First-principles data

| Formula | Space group | System | Method | Result |
|---|---|---|---|---|
| Co$_2$NiCu$_2$ | Imm2, no. 44 | +1% biaxial strain in (010), no Poisson relaxation | GGA-PBEsol | mean nearest-neighbour distance 2.452 angstrom; minimum first-shell coordination distance d$_{min}$ of Cu 2.451 angstrom; largest Cu–ligand distance in the first coordination shell 2.519 angstrom |
| K$_2$Sn$_2$Se$_5$ | C2/c, no. 15 | +2% biaxial strain in (010), no Poisson relaxation | GGA-PBEsol | mean nearest-neighbour distance 2.741 angstrom; minimum first-shell coordination distance d$_{min}$ of K 3.303 angstrom; largest K–ligand distance in the first coordination shell 4.244 angstrom |
| AuBiS$_2$ | P3m1, no. 156 | lattice fixed to that of AuBiSe$_2$ | GGA-PBEsol | mean nearest-neighbour distance 2.615 angstrom |
| Sn2TeSe | P4/mmm | on the lattice of Pb2TeSe | rev-vdW-DF2 | mean nearest-neighbour distance 3.178 angstrom; mean distance between the tin site and the 6 closest atoms 3.178 angstrom |